Calculations on the (10-11) surface of Pt3Pd2Zn4 (P-3m1) (10.1 Å film) with r²SCAN yield an electron work function of 4.46 eV. With DFT-LDA, we obtain for a sheet of CuClI (C2/m) (1 layer) an electron work function of 5.93 eV. Calculations on the (010) orthorhombic Ni3PdPtFe5 surface (Amm2) (3.6 Å thin film) with EAM (force field) yield a surface energy σ of 1.96 J/m². Calculations on the (110) cubic TcCs2Br6 surface (Fm-3m) (14.8 Å thin film) with PET-OMat-S (machine-learned potential) yield a surface energy σ of 0.06 J/m². Calculations on Mo_{Ge} in cubic Fe3Ge (Pm-3m) (1/8 substitution) with BEEF-vdW (remark: doubtful) yield a density of states within about 0.4 eV of the Fermi energy of 0.872 states/eV per atom, a spin polarization near the Fermi level of -41.86 %, a total magnetic moment per cell of 49.35 μ_B and a largest local spin magnetic moment μ_spin of 2.232 μ_B. Calculations on the (110) tetragonal ordered PbS0.25Se0.5Te0.25 surface (P4/mmm) (9.2 Å thin film) with r²SCAN yield a surface energy σ of 0.21 J/m². With HSE12, we obtain for the (001) monoclinic ordered Ga0.5Al0.5Cl2 surface (P21/c) (14.1 Å thin film) a calculated bandgap of 5.64 eV. With rVV10, we obtain for rhombohedral Co7Nb5Ta (R3m) (remark: doubtful: it includes the strain energy of another functional's geometry) a formation energy per atom of -0.19 eV/atom. Calculations on Hf_{Y} in trigonal Lu2Y2La2O9 (P-3m1) (1/6 substitution) with r²SCAN yield a largest local spin magnetic moment μ_spin of 0.063 μ_B. Calculations on Gd_{Y} (next to 2 As and 4 Se) in cubic Y4AsSe3 (Pm-3m) (1/16 substitution) with MACE-MPA-0 (machine-learned potential) yield a ΔE_sub of -0.06 eV. With GGA-PBEsol, we obtain for a neutral Bi vacancy (site 2 of 2) in Ca3BiO6 (R-3) (40-atom cell) a density of states within about 0.4 eV of the Fermi energy of 0.206 states/eV per atom. With GGA-PBEsol, we obtain for rhombohedral LaCa4 (R-3m) a density of states within about 0.2 eV of the Fermi energy of 1.475 states/eV per atom, a polycrystalline shear modulus in the Voigt-Reuss-Hill approximation of 9.45 GPa, a Hill-averaged Young's modulus of 24.46 GPa, an elastic modulus C11 of 38.12 GPa, an elastic modulus C12 of 12.80 GPa and an elastic modulus C13 of 10.39 GPa.